r2SCAN+D3(BJ) predicts that a 2D form of rhombohedral dibismuth tritelluride (space group R3m, #160) (1 layer) (remark: doubtful) has a hole mass (harmonic mean over directions) of 0.503 m_e.

r²SCAN gives orthorhombic CsAg2BrCl2 (space group Cmcm, #63) a hole mass (harmonic mean over directions) of 1.602 m_e and an energy of mixing from CsAg2Br3 and CsAg2Cl3 in the Cmcm structure of -0.429 meV/atom.

GGA-PBEsol gives Ca2PbBr6 (space group P-31m) a hole mass (harmonic mean over directions) of 0.664 m_e, a shear modulus (Hill average) of 9.56 GPa, a Young's modulus (Hill average) of 25.63 GPa, an elastic constant C11 of 39.89 GPa and an elastic constant C12 of 22.38 GPa.

HSE predicts that Ga4SiGeTe2 (space group I-4) has a hole mass (harmonic mean over directions) of 0.150 m_e and an energy of mixing from Ga2GeTe and Ga2SiTe in the I-42d structure of 0.125 meV/atom.

GGA-PBEsol predicts that monoclinic KNa3Ag2SbBi (space group Pm, #6) has a hole mass (harmonic mean over directions) of 0.581 m_e, a shear modulus (Hill average) of 11.94 GPa, a Young's modulus (Hill average) of 30.62 GPa, a highest zone-centre vibration of the computed cell of 193.7 cm⁻¹, an energy of mixing from Na4Ag2SbBi and K4Ag2SbBi in the Amm2 structure of 17.20 meV/atom and a Poisson's ratio (Hill average) of 0.283.

SCAN predicts that AlPTe2Se2 (space group P1) (remark: doubtful) has a hole mass (harmonic mean over directions) of 0.721 m_e.

vdW-DF-cx gives monoclinic lanthanum dititanate (space group C2/m, #12) (remark: doubtful) a hole mass (harmonic mean over directions) of 1.557 m_e.

DFT-LDA gives CrAlF6 (space group R-3) a hole mass (harmonic mean over directions) of 5.295 m_e and a largest spin moment on one atom of 2.931 μB.

r²SCAN gives tetragonal ordered AlAs0.25Sb0.75 (space group I-42m, #121) a hole mass (harmonic mean over directions) of 0.213 m_e, a shear modulus (Hill average) of 35.06 GPa, a Young's modulus (Hill average) of 88.08 GPa, an elastic constant C11 of 92.85 GPa, an elastic constant C12 of 43.85 GPa and an elastic constant C13 of 43.99 GPa.

GGA-PBEsol gives KLiMgO2 (space group C2/m) (remark: doubtful) a hole mass (harmonic mean over directions) of 2.694 m_e.

r2SCAN+D3(BJ) predicts that monoclinic ordered In0.25Ga0.75Te0.25Se0.5S0.25 (space group Pm, #6) has a hole mass (harmonic mean over directions) of 0.307 m_e and an energy of mixing from Ga4TeSe2S and In4TeSe2S in the P2/m structure of 20.93 meV/atom.

DFT-LDA gives a 2D form of trigonal TiP2O6F2 (space group P-3m1, #164) (3 layers) a hole mass (harmonic mean over directions) of 1.241 m_e.

HLE16 predicts that monoclinic Cu3AgCd2I8 (space group C2, #5) has a hole mass (harmonic mean over directions) of 1.152 m_e.

DFT-LDA gives a 2D form of orthorhombic Mg3Sn5O8 (space group Cmm2, #35) (1 layer) a hole mass (harmonic mean over directions) of 2.764 m_e.

WC gives tetragonal Na2AgCl3 (space group I4/mmm, #139) a hole mass (harmonic mean over directions) of 0.738 m_e.

r2SCAN+rVV10 gives SnAt2 (space group C2/m) a hole mass (harmonic mean over directions) of 0.469 m_e, a shear modulus (Hill average) of 7.53 GPa, a Young's modulus (Hill average) of 19.53 GPa and a Poisson's ratio (Hill average) of 0.296.

TM gives rhombohedral ordered Hg0.2Zn0.8Se0.2Te0.8 (space group R3m, #160) (remark: doubtful: the gap is so narrow that the bands may be inverted) a hole mass (harmonic mean over directions) of 0.135 m_e.

SG4 predicts that monoclinic Hf3ZrNi4Ga2BiSb (space group C2, #5) has a hole mass (harmonic mean over directions) of 0.597 m_e and an energy of mixing from Hf3ZrNi4Ga2Sb2 and Hf3ZrNi4Ga2Bi2 in the C2 structure of 1.854 meV/atom.

r2SCAN+rVV10 predicts that a 2D form of trigonal TiSnPtSe6 (space group P312, #149) (1 layer) has a hole mass (harmonic mean over directions) of 0.276 m_e.

r2SCAN+rVV10 gives monoclinic TiSn3S3Se5 (space group Pm, #6) (remark: doubtful) a hole mass (harmonic mean over directions) of 0.876 m_e.

r2SCAN+rVV10 predicts that InSeO3F (space group P21/m) has a hole mass (harmonic mean over directions) of 1.420 m_e.

EV93 gives trigonal LiRaFeF6 (space group P312, #149) (remark: doubtful) a hole mass (harmonic mean over directions) of 5.699 m_e.

r2SCAN-L gives trigonal ordered Mg2Si0.5Ge0.5O4 (space group P3m1, #156) a hole mass (harmonic mean over directions) of 3.645 m_e.

r²SCAN predicts that monoclinic FeBi2F8 (space group C2/m, #12) (remark: doubtful) has a hole mass (harmonic mean over directions) of 6.872 m_e.

r²SCAN gives orthorhombic ordered ThTlAuSe0.5S2.5 (space group Amm2, #38) a hole mass (harmonic mean over directions) of 0.806 m_e and a median energy of the optical transitions of 4.855 eV.

r²SCAN predicts that trigonal Mn2NiO8 (space group P-3, #147) has a hole mass (harmonic mean over directions) of 1.567 m_e and a largest spin moment on one atom of 1.496 μB.

MVS gives rhombohedral CaZnAsCl (space group R-3m, #166) a hole mass (harmonic mean over directions) of 0.404 m_e.

r2SCAN+D3(BJ)-ATM gives ScInN2 (space group P3m1) a hole mass (harmonic mean over directions) of 0.557 m_e.

r2SCAN+D3(BJ) predicts that rhombohedral Ag2TeI6 (space group R-3, #148) has a hole mass (harmonic mean over directions) of 0.799 m_e, a shear modulus (Hill average) of 7.80 GPa, a Young's modulus (Hill average) of 20.26 GPa, an elastic constant C11 of 35.19 GPa, an elastic constant C12 of 14.89 GPa and an elastic constant C13 of 9.41 GPa.

GGA-PBEsol gives orthorhombic Tl2S2Te (space group Cmc2_1, #36) (remark: doubtful: the gap is so narrow that the bands may be inverted) a hole mass (harmonic mean over directions) of 1.434 m_e.

r²SCAN predicts that hexagonal ordered Na1.5Li0.5CO3 (space group P-6m2, #187) (remark: doubtful) has a hole mass (harmonic mean over directions) of 1.996 m_e.

GAM gives a sheet of CdHgTe2 (space group P21/c) (3 layers) a hole mass (harmonic mean over directions) of 0.289 m_e.